* hydrogenated amorphous silicon carbonitride (a-SiCN:H, 39 at.% H, Si36N22C28H54 cell), one Ne atom, lowest-energy interstitial site of one cell, centre 2.33 Å from the nearest pristine host atom, shortest contact with the host Ne···H 2.34 Å, static configuration: r2SCAN+rVV10 (remark: the glass is a bond-switching model) highest harmonic frequency from the guest-only partial Hessian 70 cm-1, ω_harm of the guest (2nd highest mode, fixed host) 60 cm-1, 3rd highest harmonic vibrational wavenumber of the guest in the rigid glass 50 cm-1
* InGaZnO4 with an amorphous structure, one He atom, at one cell's bottleneck, in a ring of 1 Ga, 1 In, 2 Zn and 4 O atoms, centred 1.58 Å from the nearest atom of the undisturbed glass, closest contact He to Zn 1.85 Å, at the transition state: r2SCAN+rVV10 (remark: a learned potential made the glass) highest harmonic frequency from the guest-only partial Hessian 870 cm-1, ω_harm of the guest (2nd highest mode, fixed host) 400 cm-1
* organosilicate glass (SiCOH) with CH3/Si = 1 (Si22C22O33H66 model), one CH4 molecule, static structure, most stable location in one simulation box, center-to-nearest-atom distance in undisturbed glass: 2.48 Å, shortest H···H contact: 2.23 Å: r2SCAN+rVV10 (remark: the glass is a bond-switching model) 7th largest harmonic wavenumber of the guest species with the host immobilized 1330 cm-1, 8th largest harmonic wavenumber of the guest species with the host immobilized 1310 cm-1, 9th largest harmonic wavenumber of the guest species with the host immobilized 1310 cm-1, 10th largest harmonic wavenumber of the guest species with the host immobilized 290 cm-1, 11th largest harmonic wavenumber of the guest species with the host immobilized 210 cm-1, 12th largest harmonic wavenumber of the guest species with the host immobilized 140 cm-1
* amorphous SiOCN with 11% H (modelled as Si40O40N18C10H14), one NH3 molecule, at one cell's lowest site, centred 1.99 Å from the nearest atom of the undisturbed glass, closest contact N to H 1.87 Å, at rest: r2SCAN+rVV10 (remark: the glass is a bond-switching model) highest harmonic frequency from the guest-only partial Hessian 3540 cm-1, ω_harm of the guest (2nd highest mode, fixed host) 3540 cm-1, 3rd highest harmonic vibrational wavenumber of the guest in the rigid glass 3430 cm-1, 4th largest harmonic wavenumber of the guest species with the host immobilized 1650 cm-1, 5th largest harmonic wavenumber of the guest species with the host immobilized 1630 cm-1, 6th largest harmonic wavenumber of the guest species with the host immobilized 1130 cm-1
* a-C:H with a hydrogen content of 36 at.% (simulation cell C96H54), one H2O molecule, static structure, most stable location in one simulation box, center-to-nearest-atom distance in undisturbed glass: 2.35 Å, shortest H···H contact: 1.95 Å: r2SCAN+rVV10 (remark: the glass is a bond-switching model; for the intact gas, which may also react with the glass) highest harmonic frequency from the guest-only partial Hessian 3820 cm-1, ω_harm of the guest (2nd highest mode, fixed host) 3710 cm-1, 3rd highest harmonic vibrational wavenumber of the guest in the rigid glass 1600 cm-1, 4th largest harmonic wavenumber of the guest species with the host immobilized 280 cm-1, 5th largest harmonic wavenumber of the guest species with the host immobilized 250 cm-1, 6th largest harmonic wavenumber of the guest species with the host immobilized 240 cm-1
* SiO2 with an amorphous structure, one triplet O2 molecule, at one cell's bottleneck, in a ring of 7 Si and 7 O atoms, centred 2.1 Å from the nearest atom of the undisturbed glass, closest contact O to O 2.59 Å, at the transition state: r2SCAN+rVV10 (remark: a learned potential made the glass; the search can miss sites where the gas takes an electron or reacts) highest harmonic frequency from the guest-only partial Hessian 1610 cm-1, ω_harm of the guest (2nd highest mode, fixed host) 250 cm-1, 3rd highest harmonic vibrational wavenumber of the guest in the rigid glass 220 cm-1, 4th largest harmonic wavenumber of the guest species with the host immobilized 160 cm-1, 5th largest harmonic wavenumber of the guest species with the host immobilized 160 cm-1
* hydrogenated amorphous silicon carbide (SiC:H) with 42% H (modelled as Si40C44H60), one Ne atom, at one cell's bottleneck, in a ring of 9 Si and 9 C atoms, centred 1.67 Å from the nearest atom of the undisturbed glass, closest contact Ne to H 2.05 Å, at the transition state: r2SCAN+rVV10 (remark: the glass is a bond-switching model) highest harmonic frequency from the guest-only partial Hessian 330 cm-1, ω_harm of the guest (2nd highest mode, fixed host) 160 cm-1
* a-SiOC (9 at.% C, H-free, Si42C10O64 supercell), one NH3 molecule, lowest-energy interstitial site of one cell, centre 2.31 Å from the nearest pristine host atom, shortest contact with the host N···Si 2.00 Å, static configuration: r2SCAN+rVV10 (remark: the glass is a bond-switching model; for the intact gas, which may also react with the glass) highest harmonic frequency from the guest-only partial Hessian 3530 cm-1, ω_harm of the guest (2nd highest mode, fixed host) 3490 cm-1, 3rd highest harmonic vibrational wavenumber of the guest in the rigid glass 3390 cm-1, 4th largest harmonic wavenumber of the guest species with the host immobilized 1640 cm-1, 5th largest harmonic wavenumber of the guest species with the host immobilized 1610 cm-1, 6th largest harmonic wavenumber of the guest species with the host immobilized 1340 cm-1
* amorphous SiO2 with one OH group to six Si (modelled as Si36O75H6), one NH3 molecule, at one cell's bottleneck, in a ring of 11 Si and 11 O atoms, centred 2.04 Å from the nearest atom of the undisturbed glass, closest contact H to O 2.18 Å, at the transition state: r2SCAN+rVV10 (remark: the glass is a bond-switching model; one of the path's saddles is unconfirmed, so the barrier may be too low; a lower path may be missing) highest harmonic frequency from the guest-only partial Hessian 3550 cm-1, ω_harm of the guest (2nd highest mode, fixed host) 3530 cm-1, 3rd highest harmonic vibrational wavenumber of the guest in the rigid glass 3430 cm-1, 4th largest harmonic wavenumber of the guest species with the host immobilized 1660 cm-1, 5th largest harmonic wavenumber of the guest species with the host immobilized 1630 cm-1, 6th largest harmonic wavenumber of the guest species with the host immobilized 1120 cm-1
* phosphosilicate glass with one P to eight Si (modelled as Si32P4O74), one CO2 molecule, at one cell's bottleneck, centred 2.02 Å from the nearest atom of the undisturbed glass, closest contact C to O 2.46 Å, at the transition state: r2SCAN+rVV10 (remark: the glass is a bond-switching model; bonds of the glass change; what the saddle joins is unconfirmed; the barrier is only a lower bound for its path) 7th largest harmonic wavenumber of the guest species with the host immobilized 160 cm-1, 8th largest harmonic wavenumber of the guest species with the host immobilized 150 cm-1
* a-Si:H supercell of composition H12Si108 (hydrogen atomic fraction 10%), one triplet O2 molecule, lowest-energy interstitial site of one cell, centre 2.51 Å from the nearest pristine host atom, shortest contact with the host O···H 2.53 Å, static configuration: r2SCAN+rVV10 (remark: a learned potential made the glass; the search can miss sites where the gas takes an electron or reacts; for the intact gas, which may also react with the glass; another electronic state may be lower) highest harmonic frequency from the guest-only partial Hessian 1550 cm-1, ω_harm of the guest (2nd highest mode, fixed host) 110 cm-1, 3rd highest harmonic vibrational wavenumber of the guest in the rigid glass 100 cm-1, 4th largest harmonic wavenumber of the guest species with the host immobilized 80 cm-1, 5th largest harmonic wavenumber of the guest species with the host immobilized 70 cm-1, 6th largest harmonic wavenumber of the guest species with the host immobilized 50 cm-1
* Nb2O5 with an amorphous structure, one H2 molecule, at the transition state in the bottleneck of one simulation cell, within a ring of 6 Nb and 6 O, centered 1.95 Å from the nearest atom of the unperturbed glass, shortest contact H···O 1.93 Å: r2SCAN+rVV10 (remark: a learned potential made the glass) highest harmonic frequency from the guest-only partial Hessian 4260 cm-1, ω_harm of the guest (2nd highest mode, fixed host) 800 cm-1, 3rd highest harmonic vibrational wavenumber of the guest in the rigid glass 720 cm-1, 4th largest harmonic wavenumber of the guest species with the host immobilized 560 cm-1, 5th largest harmonic wavenumber of the guest species with the host immobilized 430 cm-1
* hydrogenated amorphous silicon carbonitride (SiCN:H) with 21% H (modelled as Si46N32C26H28), one NO molecule, at one cell's lowest site, centred 2.27 Å from the nearest atom of the undisturbed glass, closest contact N to H 2.18 Å, at rest: r2SCAN+rVV10 (remark: the glass is a bond-switching model; the search can miss sites where the gas takes an electron or reacts; for the intact gas, which may also react with the glass; the gas is partly an ion, which semilocal DFT favours; another electronic state may be lower) highest harmonic frequency from the guest-only partial Hessian 1540 cm-1, ω_harm of the guest (2nd highest mode, fixed host) 130 cm-1, 3rd highest harmonic vibrational wavenumber of the guest in the rigid glass 110 cm-1, 4th largest harmonic wavenumber of the guest species with the host immobilized 90 cm-1, 5th largest harmonic wavenumber of the guest species with the host immobilized 80 cm-1, 6th largest harmonic wavenumber of the guest species with the host immobilized 50 cm-1
* ZrSiO4 with an amorphous structure, one He atom, lowest-energy interstitial site of one cell, centre 2.56 Å from the nearest pristine host atom, shortest contact with the host He···O 2.63 Å, static configuration: r2SCAN+rVV10 (remark: a learned potential made the glass) highest harmonic frequency from the guest-only partial Hessian 260 cm-1, ω_harm of the guest (2nd highest mode, fixed host) 140 cm-1, 3rd highest harmonic vibrational wavenumber of the guest in the rigid glass 110 cm-1
* BPSG with an atomic ratio B:P:Si = 3:2:14 (modeled as Si28B6P4O75), one H2O molecule, at the saddle point in the ring of 7 Si, 1 B, 3 P and 11 O atoms forming one cell's bottleneck, centered 2.12 Å from the closest atom of the undeformed glass, with a closest contact of 1.80 Å between H and O: r2SCAN+rVV10 (remark: the glass is a bond-switching model) highest harmonic frequency from the guest-only partial Hessian 3680 cm-1, ω_harm of the guest (2nd highest mode, fixed host) 3570 cm-1, 3rd highest harmonic vibrational wavenumber of the guest in the rigid glass 1630 cm-1, 4th largest harmonic wavenumber of the guest species with the host immobilized 690 cm-1, 5th largest harmonic wavenumber of the guest species with the host immobilized 540 cm-1, 6th largest harmonic wavenumber of the guest species with the host immobilized 530 cm-1
* Si30C10O55H30 model of organosilicate glass (SiCOH) with a methyl-to-silicon ratio of 1:3, one Cl2 molecule, lowest-energy interstitial site of one cell, centre 2.39 Å from the nearest pristine host atom, shortest contact with the host Cl···H 2.69 Å, static configuration: r2SCAN+rVV10 (remark: the glass is a bond-switching model) highest harmonic frequency from the guest-only partial Hessian 540 cm-1, ω_harm of the guest (2nd highest mode, fixed host) 100 cm-1, 3rd highest harmonic vibrational wavenumber of the guest in the rigid glass 90 cm-1, 4th largest harmonic wavenumber of the guest species with the host immobilized 70 cm-1, 5th largest harmonic wavenumber of the guest species with the host immobilized 60 cm-1, 6th largest harmonic wavenumber of the guest species with the host immobilized 40 cm-1
* Al3O3N with an amorphous structure, one H2 molecule, lowest-energy interstitial site of one cell, centre 2.27 Å from the nearest pristine host atom, shortest contact with the host H···O 2.07 Å, static configuration: r2SCAN+rVV10 (remark: a learned potential made the glass; for the intact gas, which may also react with the glass) highest harmonic frequency from the guest-only partial Hessian 4270 cm-1, ω_harm of the guest (2nd highest mode, fixed host) 850 cm-1, 3rd highest harmonic vibrational wavenumber of the guest in the rigid glass 660 cm-1, 4th largest harmonic wavenumber of the guest species with the host immobilized 550 cm-1, 5th largest harmonic wavenumber of the guest species with the host immobilized 460 cm-1, 6th largest harmonic wavenumber of the guest species with the host immobilized 310 cm-1
* threefold-coordinated (sp²) amorphous BN, one NH3 molecule, at the transition state in the bottleneck of one simulation cell, within a ring of 8 B and 8 N, centered 2.24 Å from the nearest atom of the unperturbed glass, shortest contact H···N 2.07 Å: r2SCAN+rVV10 (remark: the glass is a bond-switching model; for the intact gas, which may also react with the glass; a lower path may be missing) 7th largest harmonic wavenumber of the guest species with the host immobilized 530 cm-1, 8th largest harmonic wavenumber of the guest species with the host immobilized 470 cm-1, 9th largest harmonic wavenumber of the guest species with the host immobilized 400 cm-1, 10th largest harmonic wavenumber of the guest species with the host immobilized 360 cm-1, 11th largest harmonic wavenumber of the guest species with the host immobilized 300 cm-1
* Si4O5N2 with an amorphous structure, one Ne atom, transition-state structure in a ring of 7 Si, 3 N and 4 O atoms at the bottleneck of a single cell, with a closest contact of 2.40 Å (Ne–O), centered 2.2 Å from the nearest atom in the unperturbed amorphous network: r2SCAN+rVV10 (remark: a learned potential made the glass) highest harmonic frequency from the guest-only partial Hessian 280 cm-1, ω_harm of the guest (2nd highest mode, fixed host) 140 cm-1
* amorphous Si44O66 cell representing SiOₓ at x = 1.5, one H2O molecule, at the transition state in the bottleneck of one simulation cell, within a ring of 7 Si and 5 O, centered 2.29 Å from the nearest atom of the unperturbed glass, shortest contact H···O 1.67 Å: r2SCAN+rVV10 (remark: the glass is a bond-switching model) highest harmonic frequency from the guest-only partial Hessian 3740 cm-1, ω_harm of the guest (2nd highest mode, fixed host) 3620 cm-1, 3rd highest harmonic vibrational wavenumber of the guest in the rigid glass 1590 cm-1, 4th largest harmonic wavenumber of the guest species with the host immobilized 700 cm-1, 5th largest harmonic wavenumber of the guest species with the host immobilized 640 cm-1, 6th largest harmonic wavenumber of the guest species with the host immobilized 380 cm-1
* porous organosilicate glass (SiCOH) with two methyl groups to three Si (modelled as Si27C18O45H54), one CH4 molecule, at one cell's lowest site, centred 2.55 Å from the nearest atom of the undisturbed glass, closest contact H to H 2.34 Å, at rest: r2SCAN+rVV10 (remark: the glass is a bond-switching model) 13th largest harmonic wavenumber of the guest species with the host immobilized 120 cm-1, 14th largest harmonic wavenumber of the guest species with the host immobilized 70 cm-1
* Ga2O3 with an amorphous structure, one H2O molecule, lowest-energy interstitial site of one cell, centre 2.59 Å from the nearest pristine host atom, shortest contact with the host H···O 1.43 Å, static configuration: r2SCAN+rVV10 (remark: a learned potential made the glass; bonds of the glass change; for the intact gas, which may also react with the glass) highest harmonic frequency from the guest-only partial Hessian 3220 cm-1, ω_harm of the guest (2nd highest mode, fixed host) 1840 cm-1, 3rd highest harmonic vibrational wavenumber of the guest in the rigid glass 1570 cm-1, 4th largest harmonic wavenumber of the guest species with the host immobilized 1250 cm-1, 5th largest harmonic wavenumber of the guest species with the host immobilized 1000 cm-1, 6th largest harmonic wavenumber of the guest species with the host immobilized 820 cm-1
* amorphous Y2O3, one H2O molecule, at one cell's lowest site, centred 2.17 Å from the nearest atom of the undisturbed glass, closest contact H to O 1.32 Å, at rest: r2SCAN+rVV10 (remark: a learned potential made the glass; for the intact gas, which may also react with the glass) highest harmonic frequency from the guest-only partial Hessian 3200 cm-1, ω_harm of the guest (2nd highest mode, fixed host) 1590 cm-1, 3rd highest harmonic vibrational wavenumber of the guest in the rigid glass 1510 cm-1, 4th largest harmonic wavenumber of the guest species with the host immobilized 1260 cm-1, 5th largest harmonic wavenumber of the guest species with the host immobilized 1050 cm-1, 6th largest harmonic wavenumber of the guest species with the host immobilized 900 cm-1
* HfSiO4 with an amorphous structure, one Kr atom, lowest-energy interstitial site of one cell, centre 3.24 Å from the nearest pristine host atom, shortest contact with the host Kr···O 3.31 Å, static configuration: r2SCAN+rVV10 (remark: a learned potential made the glass) highest harmonic frequency from the guest-only partial Hessian 70 cm-1, ω_harm of the guest (2nd highest mode, fixed host) 50 cm-1, 3rd highest harmonic vibrational wavenumber of the guest in the rigid glass 30 cm-1